Computed values

According to LDA, SnPt2Ti2Si (space group P-4m2) (on the lattice of Ti2Pt2GeSi) has a calculated E_gap of 0.9 eV. According to HSE06, Sc3In3Ga2N8 (space group P2/m) (+2.4% biaxial strain in the (010) plane) has a calculated E_gap of 2.0 eV. According to GGA-PBEsol, Sr3PdAs4 (space group Immm) (-1.2% biaxial strain in the (001) plane) has a calculated E_gap of 0.0 eV. According to HSE06, BiZn2SbO6 (space group R-3) has a calculated E_gap of 3.5 eV. At the HSE06 level, Ga2AgCuO4 (space group P2/m) shows a calculated E_gap of 2.1 eV. At the DD-r2SCANH level, InIrS (space group Pmn21) shows a calculated E_gap of 0.8 eV. At the rMS-RPBEl level, lead titanate (PbTiO3) (space group R3m) shows a calculated E_gap of 2.4 eV. At the HSE06 level, SnLi2SSe2 (space group Imm2) shows a calculated E_gap of 1.7 eV. According to HSE06+D3(BJ), Sc6S2Se2Te5 (space group C2/m) has a calculated E_gap of 1.2 eV. At the HSE06 level, PbSn2Si5 (space group Cm) shows a calculated E_gap of 0.4 eV. At the B1WC level, SnAlAgS4 (space group I-4) (+1.6% biaxial strain in the (001) plane, other dimensions held) shows a calculated E_gap of 2.6 eV. At the GGA-PBEsol level, PdCu2Cr (space group P4/mmm) shows a calculated E_gap of 0.0 eV. In the lab, TlAgSe2 (phase not stated) shows a band gap of 0.7 eV. According to HISS, TlAgSe2 (space group R-3m) has a calculated E_gap of 0.0 eV. According to HSE06, SnTi3 (space group Pm-3m) (-0.5% uniaxial strain along [111]) has a calculated E_gap of 0.0 eV. At the HSE06 level, ScHg2AgSe4 (space group I-42m) shows a calculated E_gap of 1.5 eV. At the mBEEF level, GaAl2P2As (space group I-4m2) (+4.5% biaxial strain in the (001) plane) shows a calculated E_gap of 1.5 eV.